| Crystal | Symmetry | Functional | Result |
|---|---|---|---|
| CdCoPu2O8 | Cmmm | DFT-HSE06 | computed bandgap energy 2.09 eV |
| tetragonal Ba₂AuZn₃Ge₄ | P4̄m2 | DFT-r2SCAN | G 34.6 GPa; modulus of elasticity in tension 87.6 GPa; Poisson ratio 0.27; density ρ 7.26 g/cc; bulk modulus 62.9 GPa; AU 0.22 |
| tetragonal HgCdGeSe₄ | I4̄ | r2SCAN+rVV10 | volume per atom 26.4 A^3/atom |
| Zn2MnTa2O8 | C2/c | DFT-HSE06 | computed direct band gap 4.23 eV; computed band-gap energy (incl. SOC) 4.18 eV |
| tetragonal Ti₅CrSb₂ | I4/mcm | DFT-r2SCAN | magnetic moment per atom 0.00 μ_B/atom |
| triclinic NaLi₂Mn(CO₃)(PO₄) | P1̄ | DFT-HSE06 | largest sphere-integrated Mn moment magnitude 4.17 μ_B |
| triclinic C₁₅H₁₃ClO₄ | P1̄ | r2SCAN+rVV10 shifted to the HSE06 gap | index of refraction at 23° to the a-axis for a wavelength of 589 nm 1.58; refractive index at 589 nm at 13° to the c axis 1.89; refractive index at 589 nm in a direction 45° from the b axis 2.14 |
| KMgIrH6 | P312 | r2SCAN shifted to the HSE06 gap | index of refraction at 589 nm for light polarized perpendicular to the c-axis 1.87; n (E ∥ c, λ = 589 nm) 1.80 |